According to PBEsol on HSE06 geometries, Cd_Al in sapphire (aluminum(III) oxide) (0 charge state, S = 1/2, symmetry close to C1) has a summed spin population Σρ(Al) of 0.00 electrons, a summed spin population Σρ(Cd) of 0.13 electrons and a summed spin population Σρ(O) of 0.87 electrons.